Crystal, Space group, System, Theory, a-axis length [angstrom], c lattice constant [angstrom], D_calc [g/cm^3], Mean nearest-neighbor separation [angstrom], Minimum first-shell coordination distance d_min of Te [angstrom], Longest Te–neighbour distance in the first coordination sphere [angstrom]
tetragonal LaYO2Te, I4mm, under biaxial strain of -1.6% in the (001) plane, DFT-HSE06, 3.948, 12.97, 6.364, 2.504, 3.462, 4.439